Computed values

r²SCAN+rVV10 gives Y8Sb3Te4S in R-3m a D(EF) of 0.36 per eV per atom.